{"compound": "cubic YCu4In", "space_group": "F-43m", "system": "no spin", "method": "r²SCAN", "formation energy [eV atom⁻¹]": -0.30}
{"compound": "triclinic Sr15LaAcHf15O48", "space_group": "P1", "method": "r2SCAN0", "formation energy [eV atom⁻¹]": -3.67}
{"compound": "tetragonal RaCu16Hg7Ge8S32", "space_group": "P-42m", "method": "r2SCANh", "formation energy [eV atom⁻¹]": -0.46}
{"compound": "monoclinic Lu16Zr15O52(BO3)F", "space_group": "Pm", "method": "r²SCAN", "formation energy [eV atom⁻¹]": -3.65}